First-principles data

## (111)-oriented silicon in which every top surface atom carries one H atom, etch step (*Si)3Si• + HBr(g) → (*Si)3SiBr + H(g) (the dangling bond taking Br from HBr), 1.15 nm² cell
r2SCAN+rVV10 results
ΔZPE‡ (relative to the adsorbed state): -0.09 eV
ΔE_ZPE of the transition state vs. separated reactants: -0.11 eV
ZPE(adsorbed reactant state) − ZPE(separated reactants): -0.02 eV
zero-point vibrational energy (ZPVE) correction to the reaction energy, with reactants and products at infinite separation: -0.13 eV

## hydroxylated α-cristobalite SiO2(101) (4.9 OH/nm², single silanols), etch step (*O)3SiBr + HF(g) → (*O)3SiF + HBr(g) (HF replacing Br), 1.63 nm² cell
r2SCAN+rVV10 results
ΔZPE‡ (relative to the adsorbed state): -0.06 eV
ΔE_ZPE of the transition state vs. separated reactants: 0.02 eV
ZPE(adsorbed reactant state) − ZPE(separated reactants): 0.09 eV
zero-point vibrational energy (ZPVE) correction to the reaction energy, with reactants and products at infinite separation: -0.03 eV